First-principles data

Task: estimate the r²SCAN result for an In atom (bonded to 6 O; 3.91 Å from the defect) at an O vacancy holding one H (charge -1; as H on metal; the missing O was bonded to 3 In; nearest metals In at 1.7 Å, In at 1.9 Å, In at 2.2 Å, In at 3.3 Å and In at 3.7 Å) in In₂O₃ with an amorphous structure (remark: not checked against measurements; a learned potential made the glass; the structure isn't a minimum in HSE06; it may ionize in a larger cell; metals trap two of the electrons, and in HSE06 such forms are almost never as stable as charge +1; without the cell's charged background, about 0.2 eV higher per unit of positive charge; with the core hole its sign may differ).
Answer: initial-state In 1s binding-energy shift (relative to its element's mean in the defect-free film) -0.29 eV and initial-state In 1s binding-energy shift (relative to the same atom without the defect) -0.15 eV

Task: estimate the r²SCAN result for an In atom (bonded to 5 O; 2.70 Å from the defect) at an O vacancy holding two H (charge +2; as one H on metal and a hydroxyl; the missing O was bonded to 2 In and 2 Zn; nearest metals In at 1.9 Å, Zn at 2.1 Å, Zn at 2.2 Å, In at 2.6 Å and Zn at 3.7 Å) in amorphous In-Ga-Zn-O (In:Ga:Zn = 5:1:3) (remark: not checked against measurements; a learned potential made the glass; without the cell's charged background, about 0.2 eV higher per unit of positive charge; with the core hole its sign may differ).
Answer: initial-state In 1s binding-energy shift (relative to its element's mean in the defect-free film) 0.03 eV and initial-state In 1s binding-energy shift (relative to the same atom without the defect) 0.20 eV

Q: What does r²SCAN give for an In atom (bonded to 6 O; to 5 O without the defect; 2.56 Å from the defect) at interstitial H (charge +1; as a hydroxyl; nearest metals In at 2.6 Å, In at 2.6 Å, Zn at 2.7 Å, Zn at 2.7 Å and In at 3.0 Å) in amorphous In-Ga-Zn-O (In:Ga:Zn = 5:1:6) (remark: not checked against measurements; a learned potential made the glass; without the cell's charged background, about 0.2 eV higher per unit of positive charge; with the core hole its sign may differ)?
A: The initial-state In 1s binding-energy shift (relative to its element's mean in the defect-free film) is -0.14 eV and the initial-state In 1s binding-energy shift (relative to the same atom without the defect) is -0.03 eV.

Task: estimate the r²SCAN result for an In atom (bonded to 5 O; 3.08 Å from the defect) (the lower in shift of 2 such) at an O vacancy with one H 3.6 Å away (charge -1; as H on metal; the missing O was bonded to 1 In, 2 Ga and 1 Zn; the metals nearest to the vacant site are Ga at 1.3 Å, In at 1.7 Å, Zn at 2.7 Å, Ga at 3.1 Å and Zn at 3.3 Å) in amorphous In-Ga-Zn-O (In:Ga:Zn = 2:1:3) (remark: not checked against measurements; a learned potential made the glass; metals trap two of the electrons, and in HSE06 such forms are almost never as stable as charge +1; without the cell's charged background, about 0.2 eV higher per unit of positive charge; with the core hole its sign may differ).
Answer: initial-state In 1s binding-energy shift (relative to its element's mean in the defect-free film) -0.04 eV and initial-state In 1s binding-energy shift (relative to the same atom without the defect) -0.20 eV

Task: estimate the r²SCAN result for an In atom (bonded to 6 O; 3.98 Å from the defect) at an O vacancy with one H 3.4 Å away (charge -1; as H on metal; the missing O was bonded to 3 In and 1 Ga; the metals nearest to the vacant site are Ga at 1.5 Å, Zn at 1.9 Å, Ga at 2.2 Å, Zn at 3.2 Å and Ga at 3.3 Å) in InGaZnO₄ with an amorphous structure (remark: not checked against measurements; a learned potential made the glass; metals trap two of the electrons, and in HSE06 such forms are almost never as stable as charge +1; without the cell's charged background, about 0.2 eV higher per unit of positive charge; with the core hole its sign may differ).
Answer: initial-state In 1s binding-energy shift (relative to its element's mean in the defect-free film) -0.26 eV and initial-state In 1s binding-energy shift (relative to the same atom without the defect) -0.26 eV

Q: What does r²SCAN give for an In atom (bonded to 5 O; 3.80 Å from the defect) at an O vacancy holding one H (charge -1; as H on metal; the missing O was bonded to 2 In and 2 Zn; nearest metals Zn at 1.8 Å, Zn at 1.9 Å, In at 2.1 Å, In at 2.6 Å and Zn at 3.7 Å) in amorphous In-Ga-Zn oxide (In:Ga:Zn = 3:1:1) (remark: not checked against measurements; a learned potential made the glass; it may ionize in a larger cell; metals trap two of the electrons, and in HSE06 such forms are almost never as stable as charge +1; without the cell's charged background, about 0.2 eV higher per unit of positive charge; with the core hole its sign may differ)?
A: The initial-state In 1s binding-energy shift (relative to its element's mean in the defect-free film) is -0.04 eV and the initial-state In 1s binding-energy shift (relative to the same atom without the defect) is 0.10 eV.

Task: estimate the r²SCAN result for an In atom (bonded to 5 O; 3.61 Å from the defect) at an O vacancy holding two H (charge 0; as two H on metals; the missing O was bonded to 2 Ga; nearest metals Ga at 1.7 Å, Ga at 1.9 Å, Ga at 2.6 Å, In at 3.4 Å and In at 3.5 Å) in amorphous indium-gallium oxide (1:2 In:Ga) (remark: not checked against measurements; a learned potential made the glass; includes a lasting rearrangement of the glass; with the core hole its sign may differ).
Answer: initial-state In 1s binding-energy shift (relative to its element's mean in the defect-free film) 0.59 eV and initial-state In 1s binding-energy shift (relative to the same atom without the defect) -0.04 eV

Task: estimate the r²SCAN result for an In atom (bonded to 5 O; 3.17 Å from the defect) at interstitial H (charge -1; as a hydroxyl; nearest metals Ga at 2.3 Å, In at 2.6 Å, In at 2.8 Å, In at 2.8 Å and Ga at 3.0 Å) in amorphous In-Ga-Zn oxide (In:Ga:Zn = 3:1:2) (remark: not checked against measurements; a learned potential made the glass; it may ionize in a larger cell; metals trap two of the electrons, and in HSE06 such forms are almost never as stable as charge +1; without the cell's charged background, about 0.2 eV higher per unit of positive charge; with the core hole its sign may differ).
Answer: initial-state In 1s binding-energy shift (relative to its element's mean in the defect-free film) -0.06 eV and initial-state In 1s binding-energy shift (relative to the same atom without the defect) -0.06 eV

Q: What does r²SCAN give for an In atom (bonded to 4 O; to 5 O without the defect; 2.54 Å from the defect) at an O vacancy (charge 0; the missing O was bonded to 2 In and 2 Zn; nearest metals In at 1.2 Å, Zn at 2.0 Å, In at 2.5 Å, Zn at 2.7 Å and Zn at 3.6 Å) in amorphous indium-zinc oxide (1:5 In:Zn) (remark: not checked against measurements; a learned potential made the glass; with the core hole its sign may differ)?
A: The initial-state In 1s binding-energy shift (relative to its element's mean in the defect-free film) is 0.46 eV and the initial-state In 1s binding-energy shift (relative to the same atom without the defect) is 0.26 eV.

Task: estimate the r²SCAN result for an In atom (with a share of the trapped electrons; neighbours O at 2.14, 2.15, 2.19 and 2.23 Å; nearest metal In at 2.87 Å; 2.23 Å from the defect) at an O vacancy (charge 0; the missing O was bonded to 3 In and 1 Zn; nearest metals In at 1.9 Å, In at 2.2 Å, Zn at 2.5 Å, In at 2.6 Å and Ga at 3.2 Å) in amorphous In-Ga-Zn-O (In:Ga:Zn = 4:1:1) (remark: not checked against measurements; a learned potential made the glass; with the core hole its sign may differ).
Answer: initial-state In 1s binding-energy shift (relative to its element's mean in the defect-free film) 0.19 eV and initial-state In 1s binding-energy shift (relative to the same atom without the defect) -0.06 eV

Task: estimate the r²SCAN result for an In atom (with a share of the trapped electrons; neighbours O at 2.18, 2.18 and 2.21 Å; nearest metal Zn at 2.76 Å; 2.22 Å from the defect) at an O vacancy (charge 0; the missing O was bonded to 1 In and 3 Zn; nearest metals Zn at 1.9 Å, In at 2.2 Å, Zn at 2.3 Å, Zn at 2.3 Å and In at 3.3 Å) in amorphous In-Zn oxide (In:Zn = 2:1) (remark: not checked against measurements; a learned potential made the glass; includes a lasting rearrangement of the glass; with the core hole its sign may differ).
Answer: initial-state In 1s binding-energy shift (relative to its element's mean in the defect-free film) 0.53 eV and initial-state In 1s binding-energy shift (relative to the same atom without the defect) 0.41 eV

Task: estimate the r²SCAN result for an In atom (bonded to 5 O; 3.45 Å from the defect) at an O vacancy with one H 2.5 Å away (charge -1; as H on metal; the missing O was bonded to 1 In and 3 Zn; the metals nearest to the vacant site are Zn at 1.5 Å, Zn at 1.7 Å, In at 2.1 Å, Zn at 2.1 Å and Zn at 3.1 Å) in amorphous In-Zn oxide (In:Zn = 1:3) (remark: not checked against measurements; a learned potential made the glass; it may ionize in a larger cell; metals trap two of the electrons, and in HSE06 such forms are almost never as stable as charge +1; without the cell's charged background, about 0.2 eV higher per unit of positive charge; with the core hole its sign may differ).
Answer: initial-state In 1s binding-energy shift (relative to its element's mean in the defect-free film) -0.29 eV and initial-state In 1s binding-energy shift (relative to the same atom without the defect) -0.10 eV

Q: What does r²SCAN give for an In atom (bonded to 5 O; 2.32 Å from the defect) at an O vacancy holding two H (charge +2; as one H on metal and a hydroxyl; the missing O was bonded to 1 In and 2 Ga; nearest metals Ga at 1.8 Å, Ga at 1.9 Å, In at 2.3 Å, Ga at 3.1 Å and Ga at 3.3 Å) in amorphous In-Ga oxide (In:Ga = 1:5) (remark: not checked against measurements; a learned potential made the glass; without the cell's charged background, about 0.2 eV higher per unit of positive charge; with the core hole its sign may differ)?
A: The initial-state In 1s binding-energy shift (relative to its element's mean in the defect-free film) is 0.53 eV and the initial-state In 1s binding-energy shift (relative to the same atom without the defect) is 0.28 eV.

Task: estimate the r²SCAN result for an In atom (bonded to 5 O; to 4 O without the defect; 2.48 Å from the defect) at interstitial H (charge -1; as a hydroxyl; nearest metals In at 2.4 Å, In at 2.5 Å, In at 2.7 Å, In at 2.9 Å and Ga at 3.2 Å) in amorphous In-Ga-Zn-O (In:Ga:Zn = 10:1:1) (remark: not checked against measurements; a learned potential made the glass; it may ionize in a larger cell; metals trap two of the electrons, and in HSE06 such forms are almost never as stable as charge +1; includes a lasting rearrangement of the glass; without the cell's charged background, about 0.2 eV higher per unit of positive charge; with the core hole its sign may differ).
Answer: initial-state In 1s binding-energy shift (relative to its element's mean in the defect-free film) 0.25 eV and initial-state In 1s binding-energy shift (relative to the same atom without the defect) -0.51 eV

Q: What does r²SCAN give for an In atom (bonded to 5 O; 3.72 Å from the defect) at interstitial H (charge -1; as a hydroxyl; nearest metals Zn at 2.2 Å, In at 2.3 Å, In at 2.6 Å, In at 2.8 Å and In at 3.4 Å) in amorphous In-Zn oxide (In:Zn = 5:1) (remark: not checked against measurements; a learned potential made the glass; it may ionize in a larger cell; metals trap two of the electrons, and in HSE06 such forms are almost never as stable as charge +1; without the cell's charged background, about 0.2 eV higher per unit of positive charge; with the core hole its sign may differ)?
A: The initial-state In 1s binding-energy shift (relative to its element's mean in the defect-free film) is -0.21 eV and the initial-state In 1s binding-energy shift (relative to the same atom without the defect) is -0.22 eV.

Q: What does r²SCAN give for an In atom (bonded to 5 O; 2.93 Å from the defect) at interstitial H (charge -1; as a hydroxyl; nearest metals Ga at 2.5 Å, In at 2.7 Å, In at 2.9 Å, In at 2.9 Å and In at 3.0 Å) in amorphous In-Ga-Zn oxide (In:Ga:Zn = 3:2:1) (remark: not checked against measurements; a learned potential made the glass; it may ionize in a larger cell; metals trap two of the electrons, and in HSE06 such forms are almost never as stable as charge +1; includes a lasting rearrangement of the glass; without the cell's charged background, about 0.2 eV higher per unit of positive charge; with the core hole its sign may differ)?
A: The initial-state In 1s binding-energy shift (relative to its element's mean in the defect-free film) is 0.14 eV and the initial-state In 1s binding-energy shift (relative to the same atom without the defect) is 0.02 eV.

Task: estimate the r²SCAN result for an In atom (bonded to 5 O; 3.58 Å from the defect) at an O vacancy holding one H (charge +1; as H on metal; the missing O was bonded to 2 In and 1 Ga; nearest metals Ga at 1.7 Å, In at 2.2 Å, In at 2.3 Å, In at 3.6 Å and In at 3.7 Å) in amorphous In-Ga oxide (In:Ga = 1:1) (remark: not checked against measurements; a learned potential made the glass; without the cell's charged background, about 0.2 eV higher per unit of positive charge; with the core hole its sign may differ).
Answer: initial-state In 1s binding-energy shift (relative to its element's mean in the defect-free film) -0.13 eV and initial-state In 1s binding-energy shift (relative to the same atom without the defect) -0.01 eV

Task: estimate the r²SCAN result for an In atom (neighbours O at 2.08, 2.12, 2.14 and 2.18 Å; H at 1.87 Å; nearest metal In at 3.10 Å; 1.87 Å from the defect) at an O vacancy holding two H (charge +2; as one H on metal and a hydroxyl; the missing O was bonded to 2 In and 2 Zn; nearest metals In at 2.1 Å, Zn at 2.1 Å, Zn at 2.4 Å, In at 2.8 Å and Zn at 3.0 Å) in amorphous In-Zn oxide (In:Zn = 1:2) (remark: not checked against measurements; a learned potential made the glass; without the cell's charged background, about 0.2 eV higher per unit of positive charge; with the core hole its sign may differ).
Answer: initial-state In 1s binding-energy shift (relative to its element's mean in the defect-free film) 0.17 eV and initial-state In 1s binding-energy shift (relative to the same atom without the defect) 0.38 eV

Task: estimate the r²SCAN result for an In atom (bonded to 5 O; 3.25 Å from the defect) at interstitial H (charge +1; as a hydroxyl; nearest metals Ga at 2.5 Å, Zn at 2.6 Å, In at 3.0 Å, Zn at 3.0 Å and Zn at 3.1 Å) in amorphous In-Ga-Zn oxide (In:Ga:Zn = 1:3:6) (remark: not checked against measurements; a learned potential made the glass; without the cell's charged background, about 0.2 eV higher per unit of positive charge; with the core hole its sign may differ).
Answer: initial-state In 1s binding-energy shift (relative to its element's mean in the defect-free film) 0.23 eV and initial-state In 1s binding-energy shift (relative to the same atom without the defect) 0.07 eV